DFT results

| compound | symmetry | case | functional | remark | result |
|---|---|---|---|---|---|
| monoclinic ZrPt2SSe5 | Cm | - | PET-OMAD-S+D3(BJ) (machine-learned potential) | doubtful: it relaxed to a cell whose proportions differ from the given one's by over 8% | atomic volume 19.7 Å³/atom |
| tetragonal Mn4FePtPd4 | P4mm | with the lattice vectors of Mn4FePtNi4 | AM05 | - | net spin moment 1.95 μB/atom |